| crystal | system | theory | remark | electron barrier (interface that the polarization points away from) [eV] | electron barrier (interface that the polarization points toward) [eV] | hole barrier (interface that the polarization points away from) [eV] | hole barrier (interface that the polarization points toward) [eV] |
|---|---|---|---|---|---|---|---|
| shorted FeCAP made of (001)-oriented Pca21 ZrO2 and Mo(110) electrodes | 8 cation planes thick, bcc Mo strained to fit the film, abrupt single-domain model, polarization counted from cubic fluorite, with 1/2 O added and 1/2 H added for each outermost cation at its top interface, polarized toward the top interface | PBEsol with a finer k-mesh on r2SCAN+rVV10 geometries | the same calculation in HSE06 missed its lab check | 1.19 | 1.12 | 2.66 | 2.73 |
| short-circuited TiN(111)/ZrO2(001)/TiN(111) capacitor with a polar Pca2_1 film and N-terminated electrodes | 8 cation layers, rock-salt TiN strained to match the film, abrupt interfaces, single domain, polarization referenced to cubic fluorite | RPBE on r2SCAN+rVV10 geometries | the same calculation in HSE06 missed its lab check; an electrode reconstructed | 2.09 | 3.64 | 1.89 | 0.35 |
| a shorted capacitor of polar (Pca21) Hf0.5Zr0.5O2 (001) between W(110) electrodes | 8 cation planes thick, ordered alloy, bcc W strained to fit the film, abrupt single-domain model, polarization counted from cubic fluorite, with Pt in place of the metal of the electrode's first plane at its top interface, polarized toward the top interface | LDA on r2SCAN+rVV10 geometries | the same calculation in HSE06 missed its lab check; an electrode reconstructed | 1.43 | 2.72 | 2.62 | 1.32 |
| short-circuited CoSi2(001)/Hf0.5Zr0.5O2(001)/CoSi2(001) capacitor with a ferroelectric Pca2_1 film and Si-terminated electrodes | 8 cation planes thick, ordered alloy, fluorite-type CoSi2 strained to fit the film, abrupt single-domain model, polarization counted from cubic fluorite, with 1/2 O added and 1/2 H added for each outermost cation at its top interface, polarized toward the top interface | HSE06 band edges on the r2SCAN+rVV10 line-up | this method missed its lab check; the electrode is strained by up to 5.1%; an electrode reconstructed; electrons in the film probably pin an interface's barrier | 1.82 | 0.80 | 3.92 | 4.94 |